Simulation summary

* CuIn2Sb (#38): PET-OMat-S (machine-learned potential) Hill shear modulus 14.13 GPa, aggregate Young's modulus Y (VRH) 38.42 GPa, polycrystalline Poisson's ratio ν (Hill average) 0.359, isotropic aggregate V_P 3.148 km/s, v_t (polycrystal) 1.475 km/s, Debye temperature from elastic wave velocities 165.8 K
* MgGeS3 (#15): MACE-MPA-0 (machine-learned potential) Hill shear modulus 22.89 GPa, aggregate Young's modulus Y (VRH) 58.89 GPa, polycrystalline Poisson's ratio ν (Hill average) 0.286, isotropic aggregate V_P 5.049 km/s, v_t (polycrystal) 2.762 km/s, Debye temperature from elastic wave velocities 330.4 K
* ordered GaP0.2Sb0.8 (#82), external pressure of 3 GPa: r²SCAN Hill shear modulus 40.18 GPa, aggregate Young's modulus Y (VRH) 101.6 GPa, elastic stiffness coefficient c11 117.2 GPa, elastic stiffness coefficient c12 44.34 GPa, elastic stiffness coefficient c13 53.46 GPa
* Ta2Mg2O7 (#12): SevenNet-0 (machine-learned potential) Hill shear modulus 32.25 GPa, aggregate Young's modulus Y (VRH) 87.28 GPa, polycrystalline Poisson's ratio ν (Hill average) 0.353, isotropic aggregate V_P 5.026 km/s, v_t (polycrystal) 2.394 km/s, Debye temperature from elastic wave velocities 332.5 K